{"formula": "Ge-I", "case": "divacancy (V2) (Vac_Ge–Vac_Ge), at the measured lattice, charge -3, spin 1/2, about C1 symmetry, nucleus: Ge with 3 Ge at 2.48 to 2.52 Å, 3.29 Å from the atom with the most spin", "xc": "r2SCAN on HSE06 geometries", "remark": "probably depends on the cell's size; sensitive to the k-mesh; the isotropic part lacks core polarization", "isotropic component of the germanium-73 hyperfine tensor [MHz]": -83.2, "⁷³Ge anisotropic hf coupling A_aniso (A∥ = A_iso + 2A_aniso) [MHz]": -4.10}
{"formula": "rutile GeO2", "sg": "No. 136", "case": "vacant O site (Vac_O), charge +1, spin 1/2, about C2v symmetry, nucleus: Ge with 5 O at 1.78 to 1.85 Å, 3.7 Å from the atom with the most spin", "xc": "PBEsol on HSE06 geometries", "remark": "this charge is never the stable one; the isotropic part lacks core polarization", "isotropic component of the germanium-73 hyperfine tensor [MHz]": -22.0, "⁷³Ge anisotropic hf coupling A_aniso (A∥ = A_iso + 2A_aniso) [MHz]": -1.01}